Computed values

vacancy-ordered double perovskite Cs₂ZrBr₆ (space group No. 225) by r²SCAN+rVV10 (remark: doubtful) => electron effective mass m* 1.62 m_0
Na₂TlInF₆ (space group No. 146) by GGA-PBEsol => electron effective mass m* 0.79 m_0
CsKPdC2 (space group P3m1) by vdW-DF-C09 => electron effective mass m* 0.49 m_0
NaLi₂BiI₆ (space group No. 146) by AM05 (remark: doubtful) => electron effective mass m* 0.88 m_0
Li₂Ga₂S₃Se (space group No. 5) by HISS => electron effective mass m* 0.33 m_0
Ba₄GeS₅ (space group No. 79) by HSE06 => electron effective mass m* 0.47 m_0
BeCuAuSiSe₄ (space group No. 82) by GGA-PBEsol (remark: doubtful: the gap is so narrow that the bands may be inverted) => electron effective mass m* 0.06 m_0
AgBa2TlI6 (space group R3) by PBEsol+D3 (remark: doubtful) => electron effective mass m* 0.69 m_0
CsVOBr₄ (space group No. 5) by r²SCAN (remark: doubtful) => electron effective mass m* 3.33 m_0
Mg₂SnGeO₆ (space group No. 146) by optPBE-vdW => electron effective mass m* 0.31 m_0
GaAlSe₃ (space group No. 9) by WC => electron effective mass m* 0.18 m_0
KGaSiSeS₃ (space group No. 1) by HSEsol => electron effective mass m* 0.46 m_0
MgZnSeTe (space group No. 9) by PBEsol+D3(BJ) => electron effective mass m* 0.13 m_0
Li₄Ge₄AsP₃ (space group No. 160) by GGA-PBEsol => electron effective mass m* 0.31 m_0
Zn₂HfO₄ (space group No. 74) by r²SCAN => electron effective mass m* 0.32 m_0
Mn₃ZnS₂Te₂ (space group No. 6) by r²SCAN+rVV10 => electron effective mass m* 1.35 m_0
Rb₄OSe (space group No. 123) by r²SCAN => electron effective mass m* 0.36 m_0
RuBiSe (space group No. 14) by SCAN => electron effective mass m* 0.51 m_0
CdB₂SiO₆ (space group No. 148) by GGA-PBEsol => electron effective mass m* 0.57 m_0
KLa₂FeO₆ (space group No. 148) by optPBE-vdW => electron effective mass m* 1.91 m_0
Cd₄Cl₃FAt₄ (space group No. 121) by BEEF-vdW => electron effective mass m* 0.14 m_0
K₂PBr₅ (space group No. 5) by r²SCAN+D3(BJ) (remark: doubtful) => electron effective mass m* 0.85 m_0
CdHg3STe3 (space group R3m) by HSE06 => electron effective mass m* 0.03 m_0
Ti₂Sn₃S₇Se₃ (space group No. 156) by r²SCAN+D3(BJ) => electron effective mass m* 0.95 m_0
Cu2ZnGeSe4 (space group I-4) by r²SCAN => electron effective mass m* 0.06 m_0
Li₆NCl₃ (space group No. 164) by GGA-PBEsol => electron effective mass m* 0.47 m_0
DyNi₂O₆ (space group No. 162) by r²SCAN (remark: doubtful) => electron effective mass m* 5.58 m_0
Cs₂K₂ZnBi₂ (space group No. 166) by SOGGA => electron effective mass m* 0.20 m_0
GaAl₅PAs₅ (space group No. 156) by GGA-PBEsol => electron effective mass m* 0.12 m_0
ordered Sr₀.₈Ba₀.₂Te (space group No. 139) by mBEEF => electron effective mass m* 0.42 m_0
BaAg2SnS2Se2 (space group C2) by r²SCAN => electron effective mass m* 0.29 m_0
LiScSeTe (space group R3m) by r²SCAN => electron effective mass m* 0.54 m_0